We ran B3LYP-D4/C-PCM with no outer waters on aqueous-phase [Hg(C$_{2}$H$_{4}$NO$_{2}$)(OH)(H$_{2}$O)] (distorted seesaw, singlet, ligand bound by 1 amine N and 1 carboxyl O; ligand, in any protonation state: glycinate) and found that its highest harmonic wavenumber is 3844 cm-1.
When aqueous-phase [Ta(C$_{2}$O$_{4}$)$_{2}$(OH)$_{2}$(H$_{2}$O)]− (pentagonal bipyramidal, singlet, ligand bound by 4 carboxyl O; ligand, in any protonation state: oxalate) is calculated with B3LYP-D4/C-PCM with no outer waters, the highest harmonic wavenumber is 3808 cm-1.
We ran B3LYP-D4/C-PCM with no outer waters on [Ir(SO$_{4}$)(H$_{2}$O)$_{5}$]⁺ in aqueous solution (octahedral, singlet, ligand bound by 1 sulfuryl O; ligand, in any protonation state: sulfate) and found that its highest harmonic wavenumber is 3768 cm-1.
We ran B3LYP-D4/C-PCM with no outer waters on aqueous [Mn(C2HO4)(H2O)4]⁺ (octahedral, sextet, ligand bound by 2 carboxyl O, protonated at carboxyl O; ligand, in any protonation state: oxalate) and found that its highest harmonic wavenumber is 3832 cm-1.
We ran B3LYP-D4/C-PCM with no outer waters on aqueous [Zr(C6H5O)(OH)3(H2O)2] (distorted octahedral, singlet, ligand bound by 1 phenolic O; ligand, in any protonation state: phenolate) and found that its highest harmonic wavenumber is 3847 cm-1.
When aqueous-phase [Zr(C$_{7}$H$_{5}$O$_{2}$)(OH)$_{3}$(H$_{2}$O)$_{2}$] (distorted octahedral, singlet, ligand bound by 1 carboxyl O; ligand, in any protonation state: benzoate) is calculated with B3LYP-D4/C-PCM with no outer waters, the highest harmonic wavenumber is 3852 cm-1.
When the [Fe(C$_{3}$H$_{4}$N$_{2}$)$_{3}$(H$_{2}$O)$_{3}$]³⁺ complex in water (octahedral, sextet, ligand bound by 3 ring N, protonated at ring N ×3; ligand, in any protonation state: imidazole) is calculated with B3LYP-D4/C-PCM with no outer waters, the highest harmonic wavenumber is 3810 cm-1.
When the [Ce(C$_{2}$H$_{7}$O$_{7}$P$_{2}$)(H$_{2}$O)$_{7}$]³⁺ complex in water (tricapped trigonal prismatic, singlet, ligand bound by 2 phosphoryl O, protonated at alcohol O and phosphoryl O ×3; ligand, in any protonation state: 1-hydroxyethane-1,1-diphosphonate) is calculated with B3LYP-D4/C-PCM with no outer waters, the highest harmonic wavenumber is 3820 cm-1.